Simulation summary

Sn$_2$HgCu$_2$O$_4$ (#6) / r2SCAN+rVV10 / formation energy per atom: -1.2 eV atom⁻¹
Sc$_2$CHF (#166) / r2SCAN+rVV10 / formation energy per atom: -1.7 eV atom⁻¹
BePtSe3 (R3m) / r2SCAN+rVV10 / formation energy per atom: -0.6 eV atom⁻¹
pyrite-type nickel diselenide (#205) / r2SCAN+rVV10 / formation energy per atom: -0.3 eV atom⁻¹ [observed: formation enthalpy = -108.78 kJ/mol]
GaHoBr$_6$ (#166) / r2SCAN+rVV10 / formation energy per atom: -1.4 eV atom⁻¹
WAl$_2$O$_6$ (#136) / DFT-HSE06 / formation energy per atom: -2.7 eV atom⁻¹
SrCdGe (Pnma) / r2SCAN+rVV10 / formation energy per atom: -0.6 eV atom⁻¹
GaCr$_2$Ge (#65) / DFT-r2SCAN / formation energy per atom: 0.0 eV atom⁻¹
AlFe$_5$B$_2$ (#140) / DFT-r2SCAN / formation energy per atom: -0.2 eV atom⁻¹
TiBN2 (P21) / DFT-r2SCAN / formation energy per atom: -1.6 eV atom⁻¹
Cu3RuO5 (P-1) / DFT-r2SCAN / formation energy per atom: -0.9 eV atom⁻¹
Ga$_2$ZnSiO$_6$ (#14) / DFT-r2SCAN / formation energy per atom: -2.2 eV atom⁻¹
Cs$_2$RuO$_4$ (cesium ruthenate) (#62) / DFT-r2SCAN / formation energy per atom: -1.5 eV atom⁻¹
Sc$_2$SiBr$_2$ (#164) / DFT-r2SCAN / formation energy per atom: -1.4 eV atom⁻¹
Ir$_4$Si$_3$ (#62) / DFT-r2SCAN / formation energy per atom: -0.5 eV atom⁻¹
TiHfC (#123) / DFT-r2SCAN / formation energy per atom: -0.6 eV atom⁻¹